First-principles data

Compound  Symmetry  Case  Theory  Remark  Electron effective mass m* [m_e]
ZnCd4SeTe4  Cm, No. 8  -  LDA  -  0.04
Ga2Sr3P4  C2/c, No. 15  -  r²SCAN  -  0.40
CuLuO2  R-3m, No. 166  -  r²SCAN  -  0.68
KI2  C2/m  -  GGA-PBEsol  -  0.57
GaAl3Ba2O8  P3, No. 143  -  WC  -  0.42
Zn3MgSeTe3  Pmm2, No. 25  -  LDA  -  0.10
Cd5SeTe4  Imm2, No. 44  -  GGA-PBEsol  -  0.05
Na2ZrCl6  R-3  sheet, 3 layers  HSEsol  doubtful  2.36
Ag2SiSeTe2  Cmc2_1, No. 36  -  GGA-PBEsol  doubtful: the gap is so narrow that the bands may be inverted  0.08
SiP  R3m  sheet, 2 layers  HSE06+D3  -  0.24
K2SbBr5  C2, No. 5  -  GGA-PBEsol  doubtful  0.41
Ag6AsPO8  R3, No. 146  -  GGA-PBEsol  -  0.78
TiHfSr2O6  I4/m, No. 87  -  TASK  doubtful  0.90
YNaK2Cl6  R-3, No. 148  -  GGA-PBEsol  doubtful  0.91
AgHS  Aem2  sheet, 2 layers  rVV10  -  0.62
Y4S3O4  Amm2, No. 38  -  r²SCAN  -  0.37
Cd4Rb3CsO2Se4  P1, No. 1  -  GGA-PBEsol  -  0.20
GaAlSrS4  I222, No. 23  -  r²SCAN  doubtful  0.54
HgAg2GeTe2S2  C2, No. 5  -  r²SCAN  -  0.08
AcBr2I  Cmcm, No. 63  -  r²SCAN  -  0.62
Ga2AlSi3P3  Cm, No. 8  -  r²SCAN  doubtful  0.34
PbCs2BrI3  Immm, No. 71  -  r²SCAN  -  0.22
Ac2Mg2Ge2IBr  P2/m, No. 10  -  rev-vdW-DF2  doubtful  0.50
Al6PAs5  C2, No. 5  -  vdW-DF-cx  -  0.30
Cd2AuAg3O8  P-1, No. 2  -  r²SCAN  -  2.86
Sn4Zn4AsP5Sb2  P1, No. 1  -  r²SCAN  -  0.06
lithium orthothiophosphate (Li3PS4)  I-42m, No. 121  -  r²SCAN  -  1.11
Mg3SSe2  Cc, No. 9  -  TASK  doubtful  0.41
K2LiScCl6  I4/m  -  r2SCAN+rVV10  doubtful  3.12
LuLiSTe  P3m1, No. 156  -  HISS+SOC  -  0.62
TaNb3N4O4  Cm  -  r²SCAN  doubtful  1.45
Cd3MgSSe3  Cm, No. 8  -  LDA  -  0.09